Formula	Symmetry	System	Method	Remark	Result	expt.
(0001)-oriented hcp Ag surface	P6₃/mmc, no. 194	4.7 Å thin film	SCC-DFTB (tight binding)	-	surface energy 1.03 J/m^2	Ag (Fm-3m): mean surface energy 1.14 J/m² (crystal-vapour)
Ge₂Sc₂Se₅	P3̄m1, no. 164	-	r2SCAN+rVV10	-	heat of formation -1.12 eV/atom	-
(001)-oriented ZnWO₄ surface	P2/c, no. 13	10.0 Å thin film	DFT-HSE06	-	E_vac − E_VBM 8.91 eV	-
MgRuSn₄	I4/mcm, no. 140	point defect Ag_Mg, 1-in-4 replacement	rVV10	doubtful: it includes the strain energy of another functional's geometry	substitution energy 0.53 eV	-